crystal	symmetry	system	method	remark	result
Sc2CH2	P-3m1	on the lattice of Sc2CF2	r2SCAN+D3(BJ)	-	mean distance to the nearest neighbour 2.182 Å; mean distance from the H site to its 3 nearest neighbours 2.156 Å
ScPOTeSe2	P1, No. 1	cell parameters taken from AlPOTeSe2	r2SCAN	-	mean distance to the nearest neighbour 1.983 Å; mean distance from the Sc site to its first shell of neighbours 1.953 Å
GeSb4Se7	P-3m1, No. 164	under +1.5% shear between [1-100] and [0001]	r2SCAN+rVV10	-	mean distance to the nearest neighbour 2.804 Å; shortest distance from Sb to its first shell of neighbours 2.780 Å; longest distance from Sb to its first shell of neighbours 2.999 Å
ZrS (zirconium monosulfide)	P4/nmm, No. 129	+2% equibiaxial strain in (001), other strain components zero	r2SCAN	-	mean distance to the nearest neighbour 2.663 Å; shortest distance from S to its first shell of neighbours 2.663 Å; longest distance from S to its first shell of neighbours 2.875 Å
MgCdTeS	Pm, No. 6	under +3.6% shear between [001] and [010]	HSE06	-	mean distance to the nearest neighbour 2.573 Å; shortest distance from S to its first shell of neighbours 2.458 Å; longest distance from S to its first shell of neighbours 2.696 Å
NiSi (nickel monosilicide)	P4/nmm, No. 129	cell parameters taken from PdSi	r2SCAN	-	mean distance to the nearest neighbour 2.438 Å; mean distance from the Ni site to its 6 nearest neighbours 2.513 Å
CsCl2	C2/m, No. 12	cell parameters taken from CsBr2	r2SCAN	-	mean distance to the nearest neighbour 2.847 Å; mean distance from the Cl site to its first shell of neighbours 2.509 Å
PdSiF6	R-3m, No. 166	-	PBEsol	-	mean distance to the nearest neighbour 1.770 Å; lattice constant c 5.503 Å
Sb4AlNAs4	I-4, No. 82	+1% uniaxial deformation along [110], cell otherwise fixed	r2SCAN	-	mean distance to the nearest neighbour 2.351 Å; shortest distance from As to its first shell of neighbours 2.454 Å; longest distance from As to its first shell of neighbours 2.689 Å
Ba4SrAu2S7O	Cm, No. 8	+3% equibiaxial strain in (100), other strain components zero	HSE06	-	mean distance to the nearest neighbour 2.503 Å; shortest distance from Ba to its first shell of neighbours 2.500 Å; longest distance from Ba to its first shell of neighbours 4.004 Å
ZrTiAu	I4mm	on the lattice of ZrTiPd	r2SCAN	-	mean distance to the nearest neighbour 2.779 Å; mean distance from the Au site to its 13 nearest neighbours 2.991 Å
CdAs2O6 (cadmium metaarsenate)	P-31m, No. 162	cell parameters taken from MgAs2O6	r2SCAN	-	mean distance to the nearest neighbour 1.848 Å; mean distance from the Cd site to its 6 nearest neighbours 2.199 Å
In2BiSbSe4	P2/m, No. 10	+1.6% equibiaxial strain in (001), other strain components zero	r2SCAN	-	mean distance to the nearest neighbour 3.011 Å; shortest distance from Bi to its first shell of neighbours 2.997 Å; longest distance from Bi to its first shell of neighbours 3.000 Å
ordered In0.5Ga0.5Sb	P-4m2, No. 115	under +5.4% shear between [110] and [001]	r2SCAN	-	mean distance to the nearest neighbour 2.714 Å; shortest distance from Sb to its first shell of neighbours 2.666 Å; longest distance from Sb to its first shell of neighbours 2.832 Å
AuAlS2	I4/mcm	on the lattice of InAlS2	r2SCAN	-	mean distance to the nearest neighbour 2.445 Å; mean distance from the Au site to its 6 nearest neighbours 2.961 Å
Hf3ZrO8	P-4m2	-2.25% biaxial strain in the (100) plane, other dimensions held	PBEsol	-	mean distance to the nearest neighbour 2.059 Å; shortest distance from Hf to its first shell of neighbours 2.051 Å; longest distance from Hf to its first shell of neighbours 2.071 Å
Y2PdAg	P4/mmm	+2% biaxial strain in the (110) plane, other dimensions held	r2SCAN	-	mean distance to the nearest neighbour 3.077 Å; shortest distance from Ag to its first shell of neighbours 3.171 Å; longest distance from Ag to its first shell of neighbours 3.668 Å
In4GaAsBi4	Imm2, No. 44	cell parameters taken from In4GaAsSb4	r2SCAN	-	mean distance to the nearest neighbour 2.735 Å; mean distance from the Bi site to its 4 nearest neighbours 2.796 Å
Al4Se4BrClI2	P1	on the lattice of Al4Te4BrClI2	r2SCAN+D3(BJ)	-	mean distance to the nearest neighbour 2.358 Å; mean distance from the Se site to its 3 nearest neighbours 2.470 Å
Sc2AsTe	P63/mmc, No. 194	-3% equibiaxial strain in (0001), other strain components zero	r2SCAN	-	mean distance to the nearest neighbour 2.721 Å; shortest distance from Te to its first shell of neighbours 2.924 Å; longest distance from Te to its first shell of neighbours 2.924 Å
ordered Sn0.75Si0.25O2	Cmmm, No. 65	cell parameters taken from Sn3GeO8	r2SCAN	-	mean distance to the nearest neighbour 1.930 Å; mean distance from the Si site to its 6 nearest neighbours 1.849 Å
Al3P2Sb	I-4m2, No. 119	+2% equibiaxial strain in (001), other strain components zero	r2SCAN	-	mean distance to the nearest neighbour 2.473 Å; shortest distance from Sb to its first shell of neighbours 2.637 Å; longest distance from Sb to its first shell of neighbours 2.637 Å
GaAl6P7	R3m, No. 160	cell parameters taken from GaAl6As7	r2SCAN	-	mean distance to the nearest neighbour 2.457 Å; mean distance from the P site to its 4 nearest neighbours 2.458 Å
Hg4SSe3	P3m1	-	r2SCAN	doubtful: two programs disagree under PBEsol	mean distance to the nearest neighbour 2.635 Å; lattice constant c 14.16 Å
W8Hg	I4/mmm	+3.6% uniaxial strain along [001], other dimensions held	r2SCAN	-	mean distance to the nearest neighbour 2.734 Å; shortest distance from W to its first shell of neighbours 2.641 Å; longest distance from W to its first shell of neighbours 3.354 Å
BaCdCu2P2	P-3m1, No. 164	cell parameters taken from BaMgCu2P2	r2SCAN	-	mean distance to the nearest neighbour 2.570 Å; mean distance from the Cd site to its 12 nearest neighbours 2.843 Å
In3AlP2Sb2	P3m1, No. 156	cell parameters taken from Ga3AlP2Sb2	r2SCAN	-	mean distance to the nearest neighbour 2.468 Å; mean distance from the In site to its 4 nearest neighbours 2.572 Å
B4P3Sb	P3m1, No. 156	+1% uniaxial deformation along [1-100], cell otherwise fixed	r2SCAN	-	mean distance to the nearest neighbour 1.999 Å; shortest distance from Sb to its first shell of neighbours 2.135 Å; longest distance from Sb to its first shell of neighbours 2.291 Å
ordered Ga0.75Al0.25P	P-4m2, No. 115	+1.5% equibiaxial strain in (001), other strain components zero	r2SCAN	-	mean distance to the nearest neighbour 2.385 Å; shortest distance from P to its first shell of neighbours 2.385 Å; longest distance from P to its first shell of neighbours 2.389 Å
PdAu2Zn	I-4m2, No. 119	cell parameters taken from NiAu2Zn	r2SCAN	-	mean distance to the nearest neighbour 2.735 Å; mean distance from the Pd site to its 12 nearest neighbours 2.752 Å
Cu3Ag	I4/mmm, No. 139	cell parameters taken from Cu3In	r2SCAN	-	mean distance to the nearest neighbour 2.680 Å; mean distance from the Ag site to its 12 nearest neighbours 2.694 Å
MgYCu4	F-43m, No. 216	cell parameters taken from MgYCo4	r2SCAN	-	mean distance to the nearest neighbour 2.607 Å; mean distance from the Cu site to its 6 nearest neighbours 2.481 Å